Simulation summary

crystal, system, theory, remark, result
reaction C6H6* → cyclo[CCHCHCHCHCH]* + H* on Ru/Si-terminated CsCl-type RuSi(110) precovered with 14.4 Si per nm², surface cell area 0.97 nm², RPBE//rev-vdW-DF2, not checked against measurements; the surface itself rearranges, reaction energy with each species adsorbed separately -0.27 eV
"dried amorphous SiO2, with strained, exposed Si and 1.4 free OH per nm²", "surface Si atom (bonded to 4 O, and to N of the adsorbate; 1.4 Å below the adsorbate-free surface's top heavy atom) beside intact adsorbed Zr(NMe2)4, coverage 0.69 per nm²", r²SCAN+rVV10, "one small patch, and a learned potential made the glass; the surface is metastable, as it has a lower form", minimum Si–O bond length 1.67 angstrom; d_max(Si–O) 1.94 angstrom; Si–N(ads) bond length 1.84 angstrom
amorphous oxide of Ga and Zn in the atomic ratio 5:1, metal with a share of the trapped electrons at interstitial H (charge -1; with two electrons trapped on metals), HSE06 ΔSCF on r²SCAN geometries, not checked against measurements; a learned potential made the glass; some sites may ionize in a larger cell; most sites include a lasting rearrangement of the glass, 1σ scatter in ΔE_B(Zn 2p) over 9 sites where the atom is Zn 0.44 eV
a-Ru36Si54N10, "prepared by melt quenching, static atoms", PBEsol + Kubo-Greenwood, "the same calculation in r2SCAN missed its lab check on glasses; the true value may be far higher, owing to localization; glasses richer in Si come out far too low; quenched so fast that a real film may be bonded otherwise; a learned potential made the glass", residual electrical resistivity ρ_res 673 μΩ cm
gaseous SiH2(OH2), name: aquadihydridosilicon, binary-encounter-Bethe (BEB) theory on G0W0 levels//ωB97X-D3(BJ), not checked against measurements, Maxwellian electron-impact ionization rate coefficient at T_e = 2 eV 7.2e-16 m³/s; Maxwellian electron-impact ionization rate coefficient at T_e = 3 eV 4e-15 m³/s; Maxwellian electron-impact ionization rate coefficient at T_e = 5 eV 1.8e-14 m³/s; Maxwellian electron-impact ionization rate coefficient at T_e = 10 eV 7.1e-14 m³/s
bare (110) surface of RuAl, "ordered monolayer of the phosphonic acid C11H25O3P (R-PO(OH)2 → RPO3H* + ½ H2, R = undecyl)", r²SCAN+rVV10 on rev-vdW-DF2 geometries, this kind of calculation missed its lab check; r2SCAN+rVV10's magnetism here may be an artefact, packing density with the lower energy per molecule (3.19 vs. 3.99) 3.19 molecules/nm²
initially bare MgO(100) surface with O replaced by 2 Cl (5.7 per nm²), "recoil ejection of Mg from the surface, 11.52 eV Mg recoil perpendicular to and away from the surface, site 1.42 Å below the outermost atom, 6 Mg–Cl surface bonds, cell area 1.41 nm², 0 K, one run", r²SCAN molecular dynamics, -, force on Mg at 5.68 fs (positive back toward the surface) 1.49 eV/Å; force on Mg at 11.53 fs (positive back toward the surface) 1.57 eV/Å; force on Mg at 16.58 fs (positive back toward the surface) 1.51 eV/Å; force on Mg at 22.86 fs (positive back toward the surface) 2.63 eV/Å; force on Mg at 29.65 fs (positive back toward the surface) 3.55 eV/Å; force on Mg at 36.03 fs (positive back toward the surface) 3.08 eV/Å
amorphous oxide of Ga and Zn in the atomic ratio 1:1, "Ga atom (bonded to 4 O; 3.69 Å from the defect) at an O vacancy holding one H (charge -1; as H on metal; the missing O was bonded to 2 Ga and 1 Zn; nearest metals Ga at 1.9 Å, Zn at 2.1 Å, Ga at 2.6 Å, Zn at 3.0 Å and Zn at 3.1 Å)", r2SCAN, such values missed their lab check; a learned potential made the glass; metals trap two of the electrons, gallium-71 quadrupolar coupling C_Q -15.6 MHz; asymmetry parameter η of the electric field gradient tensor 0.52